Crystal; Space group; Case; Functional; Longest distance from Ge to its first shell of neighbours [Å]; Strain normal to the (010) plane [%]
SnGeSi6; Cm; -0.8% biaxial strain in the (010) plane; PBE; 2.432; 0.405